[HSE06 on r2SCAN geometries] GaP (F-43m, #216), interstitial-type Frank partial dislocation, Burgers vector 1/3⟨111⟩, line along ⟨110⟩, fault plane (111), lowest core structure found, dipole array with cores 19 Å apart (remark: not checked against measurements; the cell has little or no gap, so it may not be converged; a split core, whose energy depends on the cell): total energy per unit length of dislocation line, E_core + Eel + ESF, Ga/P core average = 1.088 eV/Å
[dielectric-dependent r2SCAN hybrid on r2SCAN geometries] CSi (F-43m, #216), screw-oriented perfect dislocation, Burgers vector 1/2⟨110⟩, line along ⟨110⟩, lowest core structure found, dipole array with cores 15 Å apart (remark: not checked against measurements; a split core, whose energy depends on the cell; the lowest core is split in two, so its energy depends on the cell): dislocation line energy (core + elastic) = 2.007 eV/Å
[dielectric-dependent r2SCAN hybrid on r2SCAN geometries] AlAs (F-43m, #216), Shockley partial of 90° character, Burgers vector 1/6⟨112⟩, line along ⟨110⟩, glide plane (111), core structure: glide set, with the single-period reconstruction, dipole array with cores 20 Å apart (remark: not checked against measurements; the cell has little or no gap, so it may not be converged; an electronic state is unsure): total energy per unit length of dislocation line, E_core + Eel + ESF, Al/As core average = 0.689 eV/Å
[dielectric-dependent r2SCAN hybrid on r2SCAN geometries] Si (Fd-3m), 30° Shockley partial, Burgers vector 1/6⟨112⟩, line along ⟨110⟩, glide plane (111), core structure: glide set, with its core atoms paired along the line, dipole array with cores 18 Å apart (remark: not checked against measurements): E_core + Eel + ESF per unit length of dislocation = 0.435 eV/Å